Simulation summary

solid Co(C8H12)(C7H7O) (C8H12 has SMILES CC1=C(C)C(C)=C1C, C7H7O has SMILES CC([O-])=C1C=CC=C1), P-1 molecular crystal with 2 formula units in the primitive unit cell by PBE0-D4//rev-vdW-DF2 (remark: the same calculation in rev-vdW-DF2 missed its lab check on differences between like compounds) → static-lattice sublimation energy 96.8 kJ mol⁻¹, enthalpy of sublimation at 298 K, estimated as the static sublimation energy minus 2RT 91.8 kJ mol⁻¹, van der Waals (D4) contribution to the static-lattice sublimation energy 96.3 kJ mol⁻¹